[r2SCAN+rVV10] Cs12O3Te2 [R-3m, no. 166]: density = 3.74 g cm⁻³, cohesion energy = 2.45 eV atom⁻¹, density of states at the Fermi level = 0.307 per eV per atom
[r2SCAN meta-GGA] Cu2Ir13O30 (copper iridium oxide) [Pm, no. 6]: density = 10.43 g cm⁻³, formation energy with respect to competing phases = 39 meV/atom, cohesion energy = 4.99 eV atom⁻¹, density of states at the Fermi level = 0.41 per eV per atom
[r2SCAN+rVV10] Ag11GaMoAs3Se16 [Pm, no. 6]: density = 5.87 g cm⁻³, formation energy with respect to competing phases = 92 meV/atom, cohesion energy = 3.14 eV atom⁻¹, density of states at the Fermi level = 0.24 per eV per atom
[r2SCAN meta-GGA] lead metaborate [Ama2, no. 40]: density = 6.99 g cm⁻³, formation energy with respect to competing phases = 91 meV/atom, cohesion energy = 5.97 eV atom⁻¹; vs measured: PbB2O4 (phase not stated): density = 5.598 g/cm³ (293 K, anhydrous)
[r2SCAN+rVV10] Ba3AlO3NH2 [Cmce, no. 64]: density = 5.42 g cm⁻³, formation energy with respect to competing phases = -11 meV/atom, cohesion energy = 5.00 eV atom⁻¹
[r2SCAN meta-GGA] MgAl3SnN5 [C2221]: density = 4.18 g cm⁻³, formation energy with respect to competing phases = 59 meV/atom, cohesion energy = 5.09 eV atom⁻¹
[r2SCAN meta-GGA] V3Mn4Co intermetallic [Im-3m, no. 229]: density = 6.97 g cm⁻³, formation energy with respect to competing phases = 10 meV/atom, cohesion energy = 4.17 eV atom⁻¹, density of states at the Fermi level = 0.76 per eV per atom
[r2SCAN+rVV10] Sr2MgO2Cl2 [I4/mmm, no. 139]: density = 4.06 g cm⁻³, formation energy with respect to competing phases = 23 meV/atom, cohesion energy = 5.00 eV atom⁻¹
[r2SCAN meta-GGA] HfOsIrAl intermetallic [F-43m, no. 216]: density = 15.87 g cm⁻³, cohesion energy = 7.20 eV atom⁻¹
[r2SCAN meta-GGA] CsPd2Rh2O8 (cesium palladium rhodium oxide) [P42/m, no. 84]: density = 7.00 g cm⁻³, formation energy with respect to competing phases = -5 meV/atom, cohesion energy = 4.16 eV atom⁻¹, density of states at the Fermi level = 0.28 per eV per atom
[r2SCAN meta-GGA] ScRh2Hg2 intermetallic [Cmmm, no. 65], non-spin-polarized: density = 11.75 g cm⁻³, cohesion energy = 3.57 eV atom⁻¹, density of states at the Fermi level = 0.295 per eV per atom
[r2SCAN+rVV10] Bi2OS2 [P4/nmm, no. 129]: density = 7.63 g cm⁻³, formation energy with respect to competing phases = -5 meV/atom, cohesion energy = 3.61 eV atom⁻¹
[r2SCAN meta-GGA] NiIrSi4 (nickel iridium silicide) [Aea2, no. 41]: density = 7.34 g cm⁻³, formation energy with respect to competing phases = 55 meV/atom, cohesion energy = 5.50 eV atom⁻¹, density of states at the Fermi level = 0.15 per eV per atom
[r2SCAN meta-GGA] Al2Ge2O7 [Fdd2]: density = 4.16 g cm⁻³, formation energy with respect to competing phases = 63 meV/atom, cohesion energy = 5.61 eV atom⁻¹
[r2SCAN meta-GGA] BaThS3 [Pnma]: density = 5.75 g cm⁻³, formation energy with respect to competing phases = 46 meV/atom, cohesion energy = 5.73 eV atom⁻¹
[r2SCAN+rVV10] Y2W5O2 [I4/mmm]: density = 13.91 g cm⁻³, formation energy with respect to competing phases = 212 meV/atom, cohesion energy = 7.50 eV atom⁻¹, density of states at the Fermi level = 0.32 per eV per atom
[r2SCAN meta-GGA] InAlP2 [Pmc21]: density = 3.69 g cm⁻³, formation energy with respect to competing phases = 12 meV/atom, cohesion energy = 3.75 eV atom⁻¹
[r2SCAN meta-GGA] NiBe3 intermetallic [Pmma, no. 51]: density = 4.27 g cm⁻³, formation energy with respect to competing phases = 9 meV/atom, cohesion energy = 4.30 eV atom⁻¹, density of states at the Fermi level = 0.21 per eV per atom
[r2SCAN meta-GGA] Y2Bi12PtRuO24 [P1]: density = 8.15 g cm⁻³, formation energy with respect to competing phases = 111 meV/atom, cohesion energy = 4.36 eV atom⁻¹
[r2SCAN+U] NiTi(PO4)2 [P21/c, no. 14]: density = 3.69 g cm⁻³, formation energy with respect to competing phases = 43 meV/atom
[r2SCAN+rVV10] Pt3In4Sn [R-3m]: density = 11.63 g cm⁻³, formation energy with respect to competing phases = 60 meV/atom, cohesion energy = 4.55 eV atom⁻¹, density of states at the Fermi level = 0.32 per eV per atom
[r2SCAN meta-GGA] Zn6Ga10Ge9N26 [P3, no. 143]: density = 5.96 g cm⁻³, formation energy with respect to competing phases = 26 meV/atom, cohesion energy = 4.27 eV atom⁻¹
[r2SCAN+rVV10] CuMg2GaTe4 (copper magnesium gallium telluride) [I-42m, no. 121]: density = 4.78 g cm⁻³, formation energy with respect to competing phases = 41 meV/atom, cohesion energy = 3.24 eV atom⁻¹
[r2SCAN meta-GGA] CuTcO4 (copper technetium oxide) [I41/a, no. 88]: density = 4.73 g cm⁻³, formation energy with respect to competing phases = 57 meV/atom, cohesion energy = 4.82 eV atom⁻¹